Calculated properties

Formula	Case	Functional	Remark	Result
amorphous GaZnO_x (Ga/Zn = 1/1)	O atom (bonded to 3 Ga; 3.84 Å from the defect) at interstitial H (charge -1; as H on metal; nearest metals Zn at 1.7 Å, Ga at 1.8 Å, Zn at 3.1 Å, Zn at 3.2 Å and Ga at 3.2 Å)	LAK on r2SCAN geometries	such values missed their lab check; a learned potential made the glass; usually not the lowest form at this charge	quadrupole coupling C_Q of ¹⁷O 4.79 MHz
amorphous InGaO_x (In/Ga = 1/5)	O atom (bonded to 2 In and 1 Ga at 1.93 to 2.25 Å), pristine, quenched model 3	HSE06 on r2SCAN geometries	such values missed their lab check; a learned potential made the glass	quadrupole coupling C_Q of ¹⁷O -2.74 MHz
amorphous InZnO_x (In/Zn = 1/5)	O atom (bonded to 1 In and 3 Zn; 2.70 Å from the defect) at interstitial H (charge +1; as a hydroxyl; nearest metals Zn at 2.4 Å, Zn at 2.4 Å, Zn at 2.5 Å, In at 2.7 Å and Zn at 2.7 Å)	LAK on r2SCAN geometries	such values missed their lab check; a learned potential made the glass	quadrupole coupling C_Q of ¹⁷O -2.40 MHz
amorphous GaZnO_x (Ga/Zn = 1/2)	O atom (bonded to 1 Ga and 3 Zn; 3.79 Å from the defect) at an O vacancy (charge 0; the missing O was bonded to 1 Ga and 3 Zn; nearest metals Zn at 1.4 Å, Zn at 1.8 Å, Zn at 1.8 Å, Ga at 3.2 Å and Zn at 3.2 Å)	HSE06 on r2SCAN geometries	such values missed their lab check; a learned potential made the glass; includes a lasting rearrangement of the glass	quadrupole coupling C_Q of ¹⁷O 3.53 MHz
amorphous InGaO_x (In/Ga = 1/2)	O atom (bonded to 3 Ga at 1.81 to 1.91 Å), pristine, quenched model 7	DFT-r2SCAN	such values missed their lab check; a learned potential made the glass	quadrupole coupling C_Q of ¹⁷O 4.74 MHz; field-gradient asymmetry η 0.83
amorphous InZnO_x (In/Zn = 2/1)	O atom (bonded to 2 In and 2 Zn; 3.58 Å from the defect) at an O vacancy (charge +2; the missing O was bonded to 4 In; nearest metals In at 2.4 Å, In at 2.4 Å, In at 2.7 Å, In at 2.9 Å and Zn at 3.6 Å)	HSE06 on r2SCAN geometries	such values missed their lab check; a learned potential made the glass	quadrupole coupling C_Q of ¹⁷O 2.02 MHz
amorphous Ga-Zn oxide (Ga:Zn = 2:1)	O atom (bonded to 1 Ga and 2 Zn; 2.68 Å from the defect) at interstitial H (charge -1; as a hydroxyl; nearest metals Zn at 2.2 Å, Zn at 2.5 Å, Ga at 2.5 Å, Ga at 2.7 Å and Ga at 2.7 Å)	HSE06 on r2SCAN geometries	such values missed their lab check; a learned potential made the glass; the structure isn't a minimum in HSE06; metals trap two of the electrons; includes a lasting rearrangement of the glass	quadrupole coupling C_Q of ¹⁷O 4.69 MHz
In-Ga-Zn oxide (amorphous, 3:1:1 metal atomic ratio)	O atom (bonded to 3 In; 2.79 Å from the defect) at an O vacancy holding one H (charge -1; as H on metal; the missing O was bonded to 2 In, 1 Ga and 1 Zn; nearest metals Zn at 2.0 Å, Ga at 2.1 Å, In at 2.3 Å, In at 2.5 Å and In at 3.2 Å)	HSE06 on r2SCAN geometries	such values missed their lab check; a learned potential made the glass; it may ionize in a larger cell; metals trap two of the electrons, and in HSE06 such forms are almost never as stable as charge +1	quadrupole coupling C_Q of ¹⁷O 5.81 MHz